r²SCAN predicts that a F_i center in Ge (at the measured lattice, charge +1, C2 symmetry, atom: the defect's F, with 2 Ge as neighbours) has a bond angle Ge-F-Ge of 149 degrees.